Q: What does DFT (PBEsol) give for L10 TiAl?
A: The electronic DOS in a window of about ±0.4 eV centered on the Fermi energy is 0.901 states/eV per atom.

Q: What does DFT (PBEsol) give for a neutral Se-on-Pd antisite in Pd1 Pt1 Se2 Te2 in #6 (24-atom cell)?
A: The electronic DOS in a window of about ±0.4 eV centered on the Fermi energy is 0.384 states/eV per atom.